First-principles data

With r2SCAN, we obtain for Y3MgCu8 (R3m) a ⟨V$_{Bader}$⟩(Y) of 15.6 Å³, a ⟨V$_{Bader}$⟩(Mg) of 6.7 Å³ and a ⟨V$_{Bader}$⟩(Cu) of 17.5 Å³. Calculations on C$_6$H$_{18}$Cl$_2$N$_{18}$NiO$_4$ (P3, #143) with r2SCAN+rVV10 yield a ⟨V$_{Bader}$⟩(Ni) of 9.1 Å³, a ⟨V$_{Bader}$⟩(C) of 6.5 Å³, a ⟨V$_{Bader}$⟩(O) of 15.8 Å³, a ⟨V$_{Bader}$⟩(N) of 12.6 Å³, a ⟨V$_{Bader}$⟩(H) of 3.6 Å³ and a ⟨V$_{Bader}$⟩(Cl) of 19.1 Å³. Calculations on Y2NiSb (Amm2) with r2SCAN yield a ⟨V$_{Bader}$⟩(Y) of 17.2 Å³, a ⟨V$_{Bader}$⟩(Ni) of 26.7 Å³ and a ⟨V$_{Bader}$⟩(Sb) of 34.5 Å³. With r2SCAN+rVV10, we obtain for Cs3BiCl6 (C2/c) a ⟨V$_{Bader}$⟩(Cs) of 38.3 Å³, a ⟨V$_{Bader}$⟩(Bi) of 20.1 Å³ and a ⟨V$_{Bader}$⟩(Cl) of 34.8 Å³. Calculations on YbTaF$_7$ (P2$_1$/m, #11) with r2SCAN yield a ⟨V$_{Bader}$⟩(Yb) of 13.9 Å³, a ⟨V$_{Bader}$⟩(Ta) of 8.8 Å³ and a ⟨V$_{Bader}$⟩(F) of 12.2 Å³. With r2SCAN, we obtain for Rb$_3$BaBi(P$_2$O$_7$)$_2$ (P2$_1$, #4) a ⟨V$_{Bader}$⟩(Rb) of 27.3 Å³, a ⟨V$_{Bader}$⟩(Ba) of 24.5 Å³, a ⟨V$_{Bader}$⟩(Bi) of 18.2 Å³, a ⟨V$_{Bader}$⟩(P) of 2.9 Å³ and a ⟨V$_{Bader}$⟩(O) of 17.4 Å³. With r2SCAN, we obtain for Mg$_2$Pt$_9$Ga (P4/mmm, #123) a ⟨V$_{Bader}$⟩(Mg) of 4.9 Å³, a ⟨V$_{Bader}$⟩(Pt) of 17.9 Å³ and a ⟨V$_{Bader}$⟩(Ga) of 10.2 Å³. Calculations on CdGa$_2$Cl$_8$ (C2/m, #12) with r2SCAN+rVV10 yield a ⟨V$_{Bader}$⟩(Cd) of 16.1 Å³, a ⟨V$_{Bader}$⟩(Ga) of 10.9 Å³ and a ⟨V$_{Bader}$⟩(Cl) of 31.5 Å³. Calculations on NaSnN (P6$_3$mc, #186) with r2SCAN+rVV10 yield a ⟨V$_{Bader}$⟩(Na) of 9.2 Å³, a ⟨V$_{Bader}$⟩(Sn) of 25.4 Å³ and a ⟨V$_{Bader}$⟩(N) of 17.0 Å³. With r2SCAN, we obtain for ScCoNiZn (F-43m) a ⟨V$_{Bader}$⟩(Sc) of 9.8 Å³, a ⟨V$_{Bader}$⟩(Co) of 14.9 Å³, a ⟨V$_{Bader}$⟩(Ni) of 15.3 Å³ and a ⟨V$_{Bader}$⟩(Zn) of 13.6 Å³. With r2SCAN, we obtain for Ca$_2$Zn$_5$Al (Cmcm, #63) a ⟨V$_{Bader}$⟩(Ca) of 14.4 Å³, a ⟨V$_{Bader}$⟩(Zn) of 20.9 Å³ and a ⟨V$_{Bader}$⟩(Al) of 24.8 Å³. With r2SCAN, we obtain for Y$_3$Mg$_3$PtGe$_2$ (P$\bar{6}$2m, #189) a ⟨V$_{Bader}$⟩(Y) of 17.0 Å³, a ⟨V$_{Bader}$⟩(Mg) of 7.0 Å³, a ⟨V$_{Bader}$⟩(Pt) of 47.8 Å³ and a ⟨V$_{Bader}$⟩(Ge) of 37.4 Å³. With r2SCAN+U, we obtain for K$_2$MnCl$_6$ (Fm$\bar{3}$m, #225) a ⟨V$_{Bader}$⟩(K) of 21.4 Å³, a ⟨V$_{Bader}$⟩(Mn) of 8.3 Å³ and a ⟨V$_{Bader}$⟩(Cl) of 29.6 Å³. Calculations on Ni$_5$Rh$_4$Zn (C2/m, #12) with r2SCAN yield a ⟨V$_{Bader}$⟩(Ni) of 10.7 Å³, a ⟨V$_{Bader}$⟩(Rh) of 14.7 Å³ and a ⟨V$_{Bader}$⟩(Zn) of 10.4 Å³. With r2SCAN, we obtain for CrCo$_5$Ir$_6$ (Immm, #71) a ⟨V$_{Bader}$⟩(Cr) of 8.9 Å³, a ⟨V$_{Bader}$⟩(Co) of 9.7 Å³ and a ⟨V$_{Bader}$⟩(Ir) of 16.2 Å³. With r2SCAN, we obtain for CaBiSbO$_6$ (P$\bar{3}$1c, #163) a ⟨V$_{Bader}$⟩(Ca) of 12.6 Å³, a ⟨V$_{Bader}$⟩(Bi) of 12.7 Å³, a ⟨V$_{Bader}$⟩(Sb) of 9.1 Å³ and a ⟨V$_{Bader}$⟩(O) of 15.3 Å³. Calculations on NaCoPaO$_4$ (Imma, #74) with r2SCAN+U yield a ⟨V$_{Bader}$⟩(Na) of 9.0 Å³, a ⟨V$_{Bader}$⟩(Co) of 9.9 Å³, a ⟨V$_{Bader}$⟩(Pa) of 16.3 Å³ and a ⟨V$_{Bader}$⟩(O) of 15.9 Å³. Calculations on Sc$_6$RuIn$_2$ (P$\bar{6}$2m, #189) with r2SCAN yield a ⟨V$_{Bader}$⟩(Sc) of 14.1 Å³, a ⟨V$_{Bader}$⟩(Ru) of 38.4 Å³ and a ⟨V$_{Bader}$⟩(In) of 40.1 Å³. Calculations on Ca$_8$PtAg$_2$ (C2/m, #12) with r2SCAN yield a ⟨V$_{Bader}$⟩(Ca) of 19.7 Å³, a ⟨V$_{Bader}$⟩(Pt) of 64.0 Å³ and a ⟨V$_{Bader}$⟩(Ag) of 59.2 Å³. Calculations on ErCrO$_4$ (I4$_1$22, #98) with r2SCAN+U yield a ⟨V$_{Bader}$⟩(Er) of 12.1 Å³, a ⟨V$_{Bader}$⟩(Cr) of 7.6 Å³ and a ⟨V$_{Bader}$⟩(O) of 14.3 Å³. Calculations on Sc$_8$NiGa$_2$ (C2/m, #12) with r2SCAN yield a ⟨V$_{Bader}$⟩(Sc) of 15.8 Å³, a ⟨V$_{Bader}$⟩(Ni) of 34.8 Å³ and a ⟨V$_{Bader}$⟩(Ga) of 35.0 Å³. Calculations on SnRuSbO$_6$ (P4$_2$nm, #102) with r2SCAN yield a ⟨V$_{Bader}$⟩(Sn) of 9.9 Å³, a ⟨V$_{Bader}$⟩(Ru) of 11.9 Å³, a ⟨V$_{Bader}$⟩(Sb) of 9.3 Å³ and a ⟨V$_{Bader}$⟩(O) of 12.1 Å³. With r2SCAN, we obtain for Rh4ZnAl3 (I4/mmm) a ⟨V$_{Bader}$⟩(Rh) of 20.0 Å³, a ⟨V$_{Bader}$⟩(Zn) of 10.2 Å³ and a ⟨V$_{Bader}$⟩(Al) of 5.1 Å³. With r2SCAN, we obtain for Ti2WSn (P4/mmm) a ⟨V$_{Bader}$⟩(Ti) of 10.8 Å³, a ⟨V$_{Bader}$⟩(W) of 23.6 Å³ and a ⟨V$_{Bader}$⟩(Sn) of 22.9 Å³.